VSn2S6, sheet by DFT-PBE -> cell parameter a 3.561 Å, lattice constant b 18.98 Å, mean distance to the closest neighbouring atom 2.477 Å, height difference Δz between the highest and lowest atoms 3.027 Å